Computed values

Q: What does r²SCAN on HSE06 geometries give for N_{i}–Zr_{Al} in AlN (charge -1, spin 1/2, about C1 symmetry, nucleus: Al with 4 N at 1.76 to 1.91 Å, 3.36 Å from the atom with the most spin) (remark: this charge is never the stable one; the isotropic part lacks core polarization)?
A: The isotropic ²⁷Al hyperfine coupling a is -18.6 MHz and the axial ²⁷Al hyperfine coupling b (A∥ = a + 2b) is 1.42 MHz.

Task: estimate the DD-PBE0 on HSE06 geometries result for O_{i}–Si_{Al} in alpha-Al2O3 (charge 0, spin 1/2, about C1 symmetry, nucleus: Al with 6 O at 1.83 to 2.06 Å, 2.31 Å from the atom with the most spin) (remark: this charge is never the stable one; the isotropic part lacks core polarization).
Answer: isotropic ²⁷Al hyperfine coupling a -22.0 MHz and axial ²⁷Al hyperfine coupling b (A∥ = a + 2b) 0.83 MHz